Computed values

PBEsol+DMFT run on L21 ZrPd2In finished: largest long-lived d-shell local moment in the paramagnetic state = 0.000 μ_B, maximum instantaneous local moment of a d shell = 0.759 μ_B, quasi-particle mass in units of the bare band mass = 1.015